Computed values

1. tetragonal LiCu2AsS4 (I-4), (101) face: DFT-r2SCAN (remark: may be polar) surface energy σ 0.6 J m⁻²
2. monoclinic NaCaNd3GeS4 (Cm), (40-1) face: DFT-r2SCAN (remark: may be polar) surface energy σ 0.6 J m⁻²